DFT-r2SCAN gives monoclinic (P21/c) HfO2 with In on 12.5% of the cation sites and Nb on 12.5% of the cation sites (stress-free, one quasi-random Hf24In4Nb4O64 cell) (remark: not checked against measurements) a tr(ε_∞)/3 of 4.74.
r2SCAN+rVV10 gives tetragonal (P42/nmc) HfO2 with Y on 9.38% of the cation sites and P on 9.38% of the cation sites (stress-free, one quasi-random Hf26Y3P3O64 cell) (remark: not checked against measurements; the tetragonal cell is distorted, and is tetragonal only on average; the cell is held, and may deform if free) a tr(ε_∞)/3 of 4.48.
DFT (LDA) predicts that polar orthorhombic (Pca21) ZrO2 with Ba on 6.25% of the cation sites and compensating vacancies on 3.12% of the O sites (stress-free, one quasi-random Zr30Ba2O62 cell) (remark: not checked against measurements) has a tr(ε_∞)/3 of 5.42.
r2SCAN+rVV10 predicts that Sn-alloyed polar Pca2₁ HfO2 with Sn on 12.5% of cation sites (cell and ions relaxed to zero stress, single Hf28Sn4O64 SQS cell) (remark: not checked against measurements) has a tr(ε_∞)/3 of 4.71.
DFT-PBEsol predicts that the tetragonal P42/nmc phase of ZrO2 with Ge on 3.12% of the cation sublattice and charge-uncompensated vacancies on 1.56% of the O sublattice (cell and ions relaxed to zero stress, single Zr31GeO63 SQS cell) (remark: not checked against measurements) has a tr(ε_∞)/3 of 5.65.
r2SCAN+rVV10 gives B-doped tetragonal (P42/nmc) HfO2 with B on 6.25% of cation sites and compensating vacancies on 1.56% of O sites (cell and ions relaxed to zero stress, single Hf30B2O63 SQS cell) (remark: not checked against measurements; the tetragonal cell is distorted, and is tetragonal only on average) a tr(ε_∞)/3 of 4.60.
r2SCAN+rVV10 gives Hf0.5Zr0.5O2, tetragonal, S.G. P42/nmc, N on 6.25% of anion sites, compensating O vacancies on 3.12% of O sites (cell and ions relaxed to zero stress, single Hf16Zr16O58N4 SQS cell) (remark: not checked against measurements; the tetragonal cell is distorted, and is tetragonal only on average; the cell is held, and may deform if free) a tr(ε_∞)/3 of 5.13.
DFT-PBEsol predicts that Y-doped tetragonal (P42/nmc) HfO2 with Y on 6.25% of cation sites and compensating vacancies on 1.56% of O sites (Hf30Y2O63 SQS supercell, one configuration, matched to the polar phase's (001) plane at +1% biaxial strain, own lowest-energy orientation) (remark: not checked against measurements; the tetragonal cell is distorted, and is tetragonal only on average) has a tr(ε_∞)/3 of 4.96.
DFT (LDA) gives tetragonal (P42/nmc) Hf0.5Zr0.5O2 with Ba on 3.12% of the cation sites and compensating vacancies on 1.56% of the O sites (clamped to the polar phase's (111) plane at -2% biaxial strain, in its own lowest orientation, one quasi-random Zr16Hf15BaO63 cell) (remark: not checked against measurements; the tetragonal cell is distorted, and is tetragonal only on average) a tr(ε_∞)/3 of 5.32.
DFT (LDA) gives oxygen-deficient tetragonal Hf0.5Zr0.5O2 (P42/nmc), 3.12% of O sites vacant with no charge compensation (Hf16Zr16O62 SQS supercell, one configuration, matched to the polar phase's (111) plane at +2% biaxial strain, own lowest-energy orientation) (remark: not checked against measurements; the tetragonal cell is distorted, and is tetragonal only on average) a tr(ε_∞)/3 of 5.88.
DFT-PBEsol predicts that polar Pca2₁ Hf0.5Zr0.5O2 with cation-site fractions of 6.25% La and 6.25% P (cell and ions relaxed to zero stress, single Hf14Zr14La2P2O64 SQS cell) (remark: not checked against measurements; the polar phase is strongly distorted; a more distorted form of the stress-free polar phase is lower) has a tr(ε_∞)/3 of 5.13.
DFT-r2SCAN predicts that polar orthorhombic (Pca21) ZrO2 with Ta on 3.12% of the cation sites and N on 1.56% of the anion sites (stress-free, one quasi-random Zr31TaO63N cell) (remark: not checked against measurements) has a tr(ε_∞)/3 of 5.12.
r2SCAN+rVV10 predicts that monoclinic (P21/c) HfO2 with Ti on 37.5% of the cation sites (stress-free, one quasi-random Hf20Ti12O64 cell) (remark: not checked against measurements) has a tr(ε_∞)/3 of 5.35.
DFT-r2SCAN gives La-doped tetragonal (P42/nmc) Hf0.5Zr0.5O2 with La on 12.5% of cation sites and compensating vacancies on 3.12% of O sites (Hf14Zr14La4O62 SQS supercell, one configuration, matched to the polar phase's (001) plane at -2% biaxial strain, own lowest-energy orientation) (remark: not checked against measurements; the tetragonal cell is distorted, and is tetragonal only on average) a tr(ε_∞)/3 of 4.82.
DFT-PBEsol predicts that tetragonal (P42/nmc) ZrO2:La,F with La at a cation-site fraction of 6.25% and F at an anion-site fraction of 3.12% (cell and ions relaxed to zero stress, single Zr30La2O62F2 SQS cell) (remark: not checked against measurements) has a tr(ε_∞)/3 of 5.46.
r2SCAN+rVV10 predicts that polar orthorhombic (Pca21) Hf0.5Zr0.5O2 with Al on 12.5% of the cation sites and W on 6.25% of the cation sites (stress-free, one quasi-random Hf13Zr13Al4W2O64 cell) (remark: not checked against measurements) has a tr(ε_∞)/3 of 4.82.
DFT-PBEsol predicts that tetragonal (P42/nmc) ZrO2 with Si on 6.25% of the cation sites (clamped to the polar phase's (111) plane at -1% biaxial strain, in its own lowest orientation, one quasi-random Zr30Si2O64 cell) (remark: not checked against measurements) has a tr(ε_∞)/3 of 5.42.
r2SCAN+rVV10 gives polar orthorhombic (space group No. 29) HfO2 co-substituted with Gd (12.5% of cation sites) and Ge (6.25% of cation sites) plus compensating O-site vacancies (3.12% of O sites) (cell and ions relaxed to zero stress, single Hf26Gd4Ge2O62 SQS cell) (remark: not checked against measurements) a tr(ε_∞)/3 of 4.58.
DFT-r2SCAN predicts that m-ZrO2 (space group P21/c) with substitutional Y at 6.25% and Ge at 3.12% of cation sites plus charge-compensating vacancies at 1.56% of O sites (cell and ions relaxed to zero stress, single Zr29Y2GeO63 SQS cell) (remark: not checked against measurements) has a tr(ε_∞)/3 of 4.72.
r2SCAN+rVV10 gives the tetragonal P42/nmc phase of Hf0.5Zr0.5O2 with Y (3.12% of cation sites) and Sc (3.12% of cation sites), charge-balanced by vacancies on 1.56% of the O sublattice (cell and ions relaxed to zero stress, single Hf15Zr15YScO63 SQS cell) (remark: not checked against measurements) a tr(ε_∞)/3 of 4.89.
DFT (LDA) predicts that monoclinic P21/c HfO2 co-doped with Sc (6.25%) and Ta (6.25%) on the cation sublattice (cell and ions relaxed to zero stress, single Hf28Sc2Ta2O64 SQS cell) (remark: not checked against measurements) has a tr(ε_∞)/3 of 5.06.
DFT-HSE06 gives m-HfO2 (space group P21/c) with substitutional Y at 6.25% and Gd at 6.25% of cation sites plus charge-compensating vacancies at 3.12% of O sites (cell and ions relaxed to zero stress, single Hf28Y2Gd2O62 SQS cell) (remark: not checked against measurements) a tr(ε_∞)/3 of 4.16.
DFT-PBEsol predicts that monoclinic (P21/c) HfO2 with N on 1.56% of the anion sites and F on 1.56% of the anion sites (fully relaxed Hf32O62NF supercell) (remark: not checked against measurements) has a tr(ε_∞)/3 of 4.96.
DFT-HSE06 predicts that polar orthorhombic (space group No. 29) ZrO2 co-substituted with Gd (6.25% of cation sites) and Ti (3.12% of cation sites) plus compensating O-site vacancies (1.56% of O sites) (cell and ions relaxed to zero stress, single Zr29Gd2TiO63 SQS cell) (remark: not checked against measurements) has a tr(ε_∞)/3 of 4.63.